Calculated properties

With r2SCAN+U, we obtain for green phase Lu211 a nearest neighbours (Cu–O) of 1.97 Å, a nearest neighbours (Lu–O) of 2.22 Å and a nearest neighbours (Ba–O) of 2.61 Å.
Calculations on CrAlSc2S6 (space group R3) with r²SCAN yield a nearest neighbours (Al–S) of 2.39 Å, a nearest neighbours (Cr–S) of 2.42 Å and a nearest neighbours (Sc–S) of 2.54 Å.
Calculations on C12H42Cl14N6Pb (space group P-1) with r2SCAN+rVV10 yield a nearest neighbours (N–H) of 1.02 Å, a nearest neighbours (H–C) of 1.09 Å, a nearest neighbours (C–Cl) of 1.80 Å, a nearest neighbours (H–Cl) of 2.08 Å and a nearest neighbours (Pb–Cl) of 2.85 Å.
Calculations on Zr4CoRh (space group I422) with r²SCAN yield a nearest neighbours (Zr–Co) of 2.76 Å and a nearest neighbours (Zr–Rh) of 2.76 Å.
With r²SCAN, we obtain for Ni3Sb (space group Pm-3m) a nearest neighbours (Ni–Ni) of 2.61 Å and a nearest neighbours (Ni–Sb) of 2.61 Å.
With r2SCAN+rVV10, we obtain for TiU2K2S6 (space group C2/m) a nearest neighbours (Ti–S) of 2.54 Å, a nearest neighbours (U–S) of 2.72 Å and a nearest neighbours (K–S) of 3.15 Å.
Calculations on Y5ZrIr6 (space group Immm) with r²SCAN yield a nearest neighbours (Zr–Ir) of 2.84 Å and a nearest neighbours (Y–Ir) of 2.90 Å.
With r2SCAN+rVV10, we obtain for NaRbSiS3 (space group P-1) a nearest neighbours (Si–S) of 2.07 Å, a nearest neighbours (Na–S) of 2.82 Å and a nearest neighbours (Rb–S) of 3.28 Å.
With r²SCAN, we obtain for Na3SiS3 (space group P21/c) a nearest neighbours (Si–S) of 2.13 Å and a nearest neighbours (Na–S) of 2.75 Å.
With r²SCAN, we obtain for Ta2ScCs3O8 (space group P-3m1) a nearest neighbours (Ta–O) of 1.81 Å, a nearest neighbours (Sc–O) of 2.13 Å and a nearest neighbours (Cs–O) of 2.84 Å.
With r2SCAN+rVV10, we obtain for PtLiKBr6 (space group P312) a nearest neighbours (Pt–Br) of 2.48 Å, a nearest neighbours (Li–Br) of 2.66 Å and a nearest neighbours (K–Br) of 3.22 Å.
Calculations on Rb2Ra3Br8 (space group C2/m) with r2SCAN+rVV10 yield a nearest neighbours (Ra–Br) of 3.25 Å and a nearest neighbours (Rb–Br) of 3.42 Å.
With r²SCAN, we obtain for Pd9VTi2 (space group P4/mmm) a nearest neighbours (Ti–Pd) of 2.72 Å, a nearest neighbours (Pd–Pd) of 2.74 Å and a nearest neighbours (V–Pd) of 2.75 Å.
With r²SCAN, we obtain for Zn9AgNi2 (space group P4/mmm) a nearest neighbours (Ni–Zn) of 2.59 Å, a nearest neighbours (Zn–Zn) of 2.59 Å and a nearest neighbours (Ag–Zn) of 2.66 Å.
Calculations on NaCsAs3 (space group Fmmm) with r2SCAN+rVV10 yield a nearest neighbours (As–As) of 2.38 Å, a nearest neighbours (Na–As) of 3.20 Å and a nearest neighbours (Cs–As) of 3.62 Å.
Calculations on Ni3PdSe6 (space group R3) with r²SCAN yield a nearest neighbours (Ni–Se) of 2.41 Å and a nearest neighbours (Pd–Se) of 2.52 Å.